First-principles data

- monoclinic AgCNS, (100) biaxial strain, ε_∥ = -1.5%, ε_⊥ = 0: LC-ωPBE calculated direct band gap 8.802 eV
- CrRh3 (#221), [111] axis strained by +3.6%, remaining dimensions unchanged: DFT-LDA total magnetic moment per atom 0.31 μB/atom
- L12 VRh3, biaxial ε_∥ = -0.8%, (001) plane: r2SCAN+rVV10 (remark: doubtful: the average over energy may be far from the value at the Fermi level itself, and can even change the other way) DOS near E_F (about ±0.2 eV) 0.544 states/eV per atom
- BeGePSb (Cc): HSE06 hybrid DFT aggregate shear-wave velocity V_S 3.442 km/s, θ_D^el 410.8 K
- Fe2Co2Pd3 (#160), biaxial ε_∥ = +0.8%, (0001) plane: EAM (force field) energy difference ΔE with respect to the unstrained lattice 1.603 meV atom⁻¹, direction-averaged in-plane stress σ_ip (positive for tension) 2.421 GPa
- KMn2Br7 (#65): DFT (PBEsol) (remark: not the ground state) θ_D^el 109.7 K
- Ti2Zr2O (#123), biaxial ε_∥ = +1.6%, (110) plane: r2SCAN meta-GGA out-of-plane strain ε_⊥ for the (110) orientation -1.193 %
- BaPb (#194): DFT (PBEsol) formation enthalpy -0.42 eV atom⁻¹ [experiment: BaPb (Cmcm): formation enthalpy -150 kJ/mol]
- Hf3SnSe8 (#166): BEEF-vdW (remark: doubtful: it includes the strain energy of another functional's geometry) formation enthalpy -1.02 eV atom⁻¹
- La3Ni2Ge2 (#71): vdW-DF-cx DOS near E_F (about ±0.2 eV) 0.891 states/eV per atom
- Zr2ZnC (P63/mmc): r2SCAN meta-GGA formation enthalpy -0.62 eV atom⁻¹
- CaZnTeSO8 (#156): r2SCAN meta-GGA cell volume per atom 14.0 Å³/atom